Within PBEsol (partly with r2SCAN force constants) + T-matrix and Boltzmann transport, the point defect Al_C in zincblende CSi (defect charge +1, spin moment 2 μ_B, phonon-electron scattering not included) (remark: the same calculation in r2SCAN missed its lab check on dopants that give free carriers; the defect's scattering is probably a little low; leaves out scattering by the defect's spin or reorientation; may not be converged in the phonon mesh; rough, as it's largely extrapolated to long waves; rough, as its electronic state depends on the k-points; sensitive to a small gap between the defect's levels) is found to have a lattice part of the thermal conductivity at 300 K with 1 × 10²¹ defects per cm³ of 63.6 W/mK.